Calculated properties

compound & space group & system & theory & remark & result \\
\hline
Fe & I4/mmm & +1.6% isotropic strain within the (001) plane & MACE-MPA-0 (machine-learned potential) & doubtful & E(ε) − E(0) 1.239 meV per atom; direction-averaged in-plane stress σ$_{ip}$ (positive for tension) 0.990 GPa \\
Al$_{3}$NSb$_{2}$ & P3m1 & (0001) plane strained biaxially by -3.6%, remaining dimensions unchanged & r2SCAN+rVV10 & doubtful: it includes the strain energy of another functional's geometry & E(ε) − E(0) 10.76 meV per atom \\
AlGaSc$_{2}$O$_{6}$ & Cm & -3% uniaxial strain parallel to [010] & MACE-MPA-0 (machine-learned potential) & - & E(ε) − E(0) 8.837 meV per atom; uniaxial tensile stress (negative in compression) -8.448 GPa \\
CdZn2SSe2 & Cm & -0.5% uniaxial strain along [100] & DFT (PBE) & - & E(ε) − E(0) 0.175 meV per atom; uniaxial tensile stress (negative in compression) -0.399 GPa \\
wilkmanite (Ni$_{3}$Se$_{4}$) & C2/m & +1.5% isotropic strain within the (010) plane & SevenNet-0 (machine-learned potential) & - & E(ε) − E(0) 1.579 meV per atom; direction-averaged in-plane stress σ$_{ip}$ (positive for tension) 0.969 GPa \\
PtCo$_{6}$Mn & P4/mmm & (100) plane strained biaxially by +1.5%, remaining dimensions unchanged & DFT (PBEsol) & - & E(ε) − E(0) 5.232 meV per atom; direction-averaged in-plane stress σ$_{ip}$ (positive for tension) 3.859 GPa \\
CsRb3Se6 & Cm & -3% biaxial strain in the (001) plane & MACE-MPA-0 (machine-learned potential) & doubtful: it relaxed to a cell whose proportions differ from the given one's by over 8% & E(ε) − E(0) 4.240 meV per atom; direction-averaged in-plane stress σ$_{ip}$ (positive for tension) -0.520 GPa \\
ordered Al$_{0.75}$In$_{0.25}$N & P6$_{3}$mc & +2% isotropic strain within the (0001) plane & PET-OMat-S (machine-learned potential) & - & E(ε) − E(0) 10.39 meV per atom; direction-averaged in-plane stress σ$_{ip}$ (positive for tension) 6.809 GPa \\
hcp Y & P63/mmc & +0.75% uniaxial strain along [11-20] & MEAM (force field) & - & E(ε) − E(0) 0.349 meV per atom; uniaxial tensile stress (negative in compression) 0.450 GPa \\
TaN & P-62m & +0.75% biaxial strain in the (10-10) plane & PET-OMat-S (machine-learned potential) & - & E(ε) − E(0) 2.471 meV per atom; direction-averaged in-plane stress σ$_{ip}$ (positive for tension) 4.491 GPa \\
MoWS$_{3}$Se & P3m1 & (0001) plane strained biaxially by -2.25%, remaining dimensions unchanged & PET-OMAD-S+D3(BJ) (machine-learned potential) & - & E(ε) − E(0) 17.40 meV per atom; direction-averaged in-plane stress σ$_{ip}$ (positive for tension) -7.652 GPa \\
Pt$_{3}$SeS$_{5}$ & - & atomically thin sheet, both in-plane lattice constants changed by +1.5% & DFT (PBE) & - & E(ε) − E(0) 5.287 meV per atom; mean in-plane stress (σ$_{xx}$ + σ$_{yy}$)/2 (negative in compression) 1.540 N/m \\
W$_{3}$TaS$_{6}$Te$_{2}$ & P$\bar{6}$m2 & (0001) plane strained biaxially by +3%, remaining dimensions unchanged & PBE+D3(BJ) & - & E(ε) − E(0) 25.28 meV per atom; direction-averaged in-plane stress σ$_{ip}$ (positive for tension) 6.819 GPa \\
Sn$_{2}$Zn$_{2}$Ba & P4/nmm & (001) plane strained biaxially by +2%, remaining dimensions unchanged & DFT (PBEsol) & - & E(ε) − E(0) 6.131 meV per atom; direction-averaged in-plane stress σ$_{ip}$ (positive for tension) 2.096 GPa \\
TiSi$_{2}$O$_{6}$ & C222 & -0.8% uniaxial strain parallel to [010] & DFT-LDA & - & E(ε) − E(0) 0.244 meV per atom; uniaxial tensile stress (negative in compression) -0.620 GPa \\
ordered W$_{0.5}$Mo$_{0.5}$ & Cmmm & (001) plane strained biaxially by +2%, remaining dimensions unchanged & MACE-MPA-0 (machine-learned potential) & - & E(ε) − E(0) 27.67 meV per atom; direction-averaged in-plane stress σ$_{ip}$ (positive for tension) 13.09 GPa \\
Sc2AlN3 & Immm & +6.75% shear strain between [001] and [100] & PET-OMAD-S (machine-learned potential) & - & E(ε) − E(0) 19.91 meV per atom; σ$_{shear}$ 9.352 GPa \\
BaSrTi2O6 & I4mm & -1.2% biaxial strain in the (001) plane & MACE-MPA-0 (machine-learned potential) & - & E(ε) − E(0) 3.261 meV per atom; direction-averaged in-plane stress σ$_{ip}$ (positive for tension) -3.260 GPa \\
bct Sn & I4/mmm & (110) plane strained biaxially by +2.4%, remaining dimensions unchanged & LAK & doubtful & E(ε) − E(0) 6.887 meV per atom \\
SnPbBr$_{2}$I$_{2}$ & Pm & +1.6% isotropic strain within the (001) plane & rev-vdW-DF2 & - & E(ε) − E(0) 1.584 meV per atom; direction-averaged in-plane stress σ$_{ip}$ (positive for tension) 0.417 GPa \\
ordered Sn$_{0.25}$Si$_{0.25}$Ge$_{0.5}$ & R3m & +0.8% uniaxial strain parallel to [0001] & PET-MAD-S 1.6 (machine-learned potential) & - & E(ε) − E(0) 0.527 meV per atom; uniaxial tensile stress (negative in compression) 0.856 GPa \\
RuCo2NiSi8 & R3m & +2.25% biaxial strain in the (0001) plane, other dimensions held & DFT (PBE) & doubtful & E(ε) − E(0) 14.96 meV per atom \\
GaSBr & Pmmn & -3.6% uniaxial strain parallel to [010] & DFT-LDA & - & E(ε) − E(0) 6.502 meV per atom; uniaxial tensile stress (negative in compression) -2.614 GPa \\
sinoite (Si$_{2}$N$_{2}$O) & - & uniaxially strained by +2.4% along [100], zero transverse strain & PET-MAD-S 1.6+D3(BJ) (machine-learned potential) & - & E(ε) − E(0) 6.436 meV per atom; uniaxial tensile stress (negative in compression) 7.373 GPa \\
beta-Mg$_{2}$SiO$_{4}$ & - & uniaxially strained by +1% along [001], zero transverse strain & PET-OMAD-S (machine-learned potential) & - & E(ε) − E(0) 0.772 meV per atom; uniaxial tensile stress (negative in compression) 2.485 GPa \\
AuKO$_{2}$ & Cmcm & +2% uniaxial strain parallel to [001] & MACE-MPA-0 (machine-learned potential) & - & E(ε) − E(0) 3.448 meV per atom; uniaxial tensile stress (negative in compression) 2.675 GPa \\
tausonite (TiSrO$_{3}$) & - & uniaxially strained by +2.4% along [111], zero transverse strain & PBE+U & - & E(ε) − E(0) 6.389 meV per atom; uniaxial tensile stress (negative in compression) 6.990 GPa \\
ordered NbAs$_{0.5}$P$_{0.5}$ & Pc & +0.75% uniaxial strain parallel to [001] & MACE-MPA-0 (machine-learned potential) & - & E(ε) − E(0) 0.621 meV per atom; uniaxial tensile stress (negative in compression) 1.612 GPa \\
Ru$_{3}$CoNb$_{2}$Ti$_{2}$ & Fmmm & (100) plane strained biaxially by -2.25%, remaining dimensions unchanged & PET-OMat-S (machine-learned potential) & - & E(ε) − E(0) 21.74 meV per atom; direction-averaged in-plane stress σ$_{ip}$ (positive for tension) -10.70 GPa \\
WMoO6 & P4cc & -2.4% biaxial strain in the (001) plane, other dimensions held & DFT (PBEsol) & doubtful & E(ε) − E(0) 8.833 meV per atom \\
AlGa$_{2}$N$_{3}$ & P3m1 & +2.4% isotropic strain within the (10$\bar{1}$0) plane & DFT (PBE) & - & E(ε) − E(0) 14.60 meV per atom; direction-averaged in-plane stress σ$_{ip}$ (positive for tension) 8.430 GPa \\
Sn$_{2}$InAgLi$_{4}$ & R$\bar{3}$m & -1.5% uniaxial strain parallel to [11$\bar{2}$0] & PET-OMat-S (machine-learned potential) & - & E(ε) − E(0) 0.179 meV per atom; uniaxial tensile stress (negative in compression) -0.075 GPa \\